DFT results

Q: What does ωB97X-D3(BJ) give for gaseous YEt2(OH)⁻ (doublet, rearranged, anion of: diethyl(hydroxo)yttrium)?
A: The stockholder (Hirshfeld) charge on Y is 0.19 e and the Hirshfeld atomic spin population of yttrium is 0.90.